Calculated properties

At the RPBE ΔSCF on r2SCAN+rVV10 geometries level, a surface N atom (bonded to 5 Ti, and to C of the adsorbate; 0.1 Å below the adsorbate-free surface's top heavy atom) beside intact adsorbed CF on clean TiN(100) slab (surface coverage 0.86 nm⁻²) (remark: its lab check passed, but had no case like this; at best metastable, as a reacted form is lower) shows a N 1s core-level binding energy relative to E_F (calibrated against one experimental peak) of 397.97 eV and a nitrogen 1s core-electron binding energy shift (ΔCEBE) from the same level in the substrate of 0.75 eV.
According to r2SCAN meta-GGA, an Al–Zr defect pair (Al_Y–Zr_Y) in cubic yttrium(III) oxide (space group Ia-3, No. 206) (defect charge -1, Y site with CN = 6, host d(Y–O) = 2.25–2.33 Å) (remark: such values missed their lab check) has an initial-state O 1s BE shift vs. pristine bulk (one atom at 3.6 Å from the defect center, lower-valued of 2 distinct environments there) of 0.02 eV, an initial-state ΔE_B(O 1s) w.r.t. perfect crystal (one atom at r = 3.6 Å from defect center, higher-valued of 2 site types at this r) of 0.17 eV, an initial-state O 1s core-level binding energy shift relative to the pristine crystal for an atom 3.9 Å from the defect center of -0.86 eV, an initial-state O 1s core-level binding energy shift relative to the pristine crystal for an atom 4.3 Å from the defect center of 0.16 eV, an initial-state O 1s core-level binding energy shift relative to the pristine crystal for an atom 4.7 Å from the defect center of -0.33 eV and an initial-state O 1s core-level binding energy shift relative to the pristine crystal for an atom 6.4 Å from the defect center of -0.46 eV.
At the r2SCAN molecular dynamics level, the recoil ejection of Cl from the surface of Cl-covered monoclinic HfO2(-111) with 2.3 terminal (on-top) and 6.9 bridging Cl per nm² (kick 50° from the outward normal at a random open azimuth to the outermost Cl, which has 1 Cl-Hf bond to the surface, 1.31 nm² cell at 0 K, single trajectory after a 9.236 eV recoil) shows a peak restoring force on Cl of 1.74 eV/Å, a Cl height change z − z_0 at the peak restoring force of 0.46 Å, an off-normal flight angle at the point of Cl escape of 63 deg, an in-plane E_k of the Cl recoil as it escapes the surface of 3.81 eV, a slab kinetic energy as the Cl atom clears the surface of 0.56 eV and a largest slab-atom displacement at the moment the ejected Cl comes clear of 0.37 Å.
At the r2SCAN on HSE06 geometries level, Mg on Si's site next to O on C's site in 4H-SiC (space group P63mc) (4H polytype, charge -1, spin 1/2, on the hexagonal site of C and the quasi-cubic site of Si, about Cs symmetry, nucleus: Si with 4 C at 1.88 to 1.90 Å, 2.72 Å from the atom with the most spin, mean of 2 alike) (remark: the isotropic part lacks core polarization) shows a ²⁹Si isotropic hyperfine coupling constant of -30.4 MHz and a ²⁹Si anisotropic HFCC A_aniso (A∥ = A_iso + 2A_aniso) of -1.33 MHz.
According to PBEsol with a finer k-mesh on r2SCAN+rVV10 geometries, a shorted capacitor of polar (Pca21) ZrO2 (111) between Ru(0001) electrodes (6 cation planes thick, hcp Ru strained to fit the film, abrupt single-domain model, polarization counted from cubic fluorite, with 1/2 N added for each outermost cation at its top interface, polarized away from the top interface) (remark: the same calculation in HSE06 missed its lab check) has a conduction-band offset from the electrode Fermi level (P away from the interface) of 1.64 eV, an n-type SBH (polarization into the interface) of 1.60 eV, a hole injection barrier at the electrode from which the polarization points away of 2.17 eV and a hole SBH at the interface on the head side of the polarization vector of 2.21 eV.
According to r2SCAN meta-GGA, an O atom (bonded to 3 In and 1 Zn; 3.92 Å from the defect) at an O vacancy (charge +2; the missing O was bonded to 4 Zn; nearest metals Zn at 2.0 Å, Zn at 2.1 Å, Zn at 2.3 Å, Zn at 2.5 Å and Zn at 3.5 Å) in In-Zn-O in the amorphous phase (In:Zn at. ratio 1:2) (remark: not checked against measurements; a learned potential made the glass; includes a lasting rearrangement of the glass; without the cell's charged background, about 0.2 eV higher per unit of positive charge; with the core hole its sign may differ) has an O 1s BE shift (initial state only) vs. mean O BE of the defect-free film of 0.04 eV and an O 1s binding energy shift without final-state effects, relative to the same atom in the absence of the defect of 0.12 eV.
According to r2SCAN+rVV10, the reaction Si-N + HCl → Si-Cl + H-N of one molecule with one Si-N bond in Si2N2O glass (cleavage of one 1.72 Å bond selected for a low-lying TS, attacked Si coordinated to 1 O and 3 N, departing N to 3 Si at 87° and 122° relative to the cleaved bond) (remark: barely checked against measurements; a learned potential made the glass; probably about 0.2 eV too low, to judge by coupled cluster on molecules; the highest of 2 saddles; the attacked bond doesn't fully break) has a transition state energy E_TS (referenced to the free gas and pristine glass) of 0.37 eV and a barrier to reaction from the molecule's energetically most favourable state beside the bond of 0.11 eV.
At the r2SCAN meta-GGA level, an H atom (of a hydroxyl; nearest O at 0.977 and 1.92 Å; its O has Ga at 1.84 Å (which has 4 O), Ga at 1.95 Å (5 O)) at interstitial H (charge +1; as a hydroxyl; nearest metals Ga at 2.4 Å, Ga at 2.4 Å, Ga at 2.8 Å, Zn at 2.9 Å and Ga at 3.0 Å) in amorphous Ga-Zn oxide (Ga:Zn = 5:1) (remark: such values missed their lab check, which had only other elements; a learned potential made the glass) shows a ²H quadrupole coupling constant C_Q of 0.258 MHz and an EFG asymmetry parameter η of 0.09.